a-GaZnO (Ga:Zn = 1:2), O atom (bonded to 2 Ga and 1 Zn at 1.85 to 1.96 Å), quenched structure 4, no defects by r2SCAN with semicore states (remark: such values missed their lab check; a learned potential made the glass) -> ¹⁷O quadrupole coupling C_Q (eQV_zz/h) 4.12 MHz